Si3Ge (P3m1); GFN1-xTB (tight binding); cell volume per atom: 22.6 A^3/atom